DFT results

Ag3V2O8 (P-1) | r²SCAN+U | bulk modulus K: 48 GPa
Li4MoO5 (C2/c, no. 15) | r²SCAN+U | bulk modulus K: 79 GPa
Pt2AuAl (P4/nmm, no. 129) | DFT (r2SCAN) | bulk modulus K: 198 GPa
BiIn2O3F3 (P2/c, no. 13) | r²SCAN+rVV10 | bulk modulus K: 94 GPa
CuPt3O4 (Pm-3n, no. 223) | DFT (r2SCAN) | bulk modulus K: 227 GPa
Ga4Nb3O14 (P-1, no. 2) | DFT (r2SCAN) | bulk modulus K: 159 GPa
V5Ga3O (P63/mcm, no. 193) | DFT (r2SCAN) | bulk modulus K: 116 GPa
ordered K0.25Na0.75GaTe2 (Cc, no. 9) | r²SCAN+rVV10 | bulk modulus K: 22 GPa
tin(II) tetraborate (Cc, no. 9) | DFT (r2SCAN) | bulk modulus K: 31 GPa
ZrMnGe (P63mc) | DFT (r2SCAN) | bulk modulus K: 113 GPa
CuTaO3 (C2/m) | DFT (r2SCAN) | bulk modulus K: 82 GPa
BaIrTe2 (P4/nmm, no. 129) | DFT (PBEsol) | bulk modulus K: 52 GPa